Computed values

At the PBE+U level, elpasolite F₆NaNiRb₂ shows a largest spin moment on one atom of 2.330 μB.
At the rSCAN level, hexagonal manganese telluride [P6₃/mmc] (+0.75% shear strain between [0001] and [1-100]) shows a largest spin moment on one atom of 4.014 μB. Measurements on unstrained MnTe (NiAs type, P63/mmc) find an ordered moment of 5 μB (for Mn).